Computed values

With LDA, we obtain for TaVSe₄ (space group P-6m2, hexagonal) an electronic density of states near the Fermi level (within about 0.4 eV) of 0.665 states/eV per atom, a degree of spin polarisation around E_F of -8.41 % and a maximum spin magnetic moment on a single atom of 0.633 Bohr magnetons.